MACE-MPA-0 (machine-learned potential) run on B20 MnSi [P213], (001) surface, 6.8 Å film finished: surface energy γ = 1.97 J m⁻²
revPBE+D3(BJ) run on BiSb₃SeTe₅ [Cm] finished: theoretical energy separation between the highest filled and lowest empty states = 0.143 eV
PET-MAD-S 1.6 (machine-learned potential) run on α-bismuth, (112̄0) surface plane, film thickness 11.5 Å finished: surface energy γ = 0.51 J m⁻² [experiment: Bi (phase not stated): mean surface energy = 0.55 J/m² (523 K, approximate value)]
PBE+D3(BJ) run on silicon nitride, thin film exposing the (0001) face, t ≈ 7 Å, outermost N atoms replaced with As finished: IP = 5.31 eV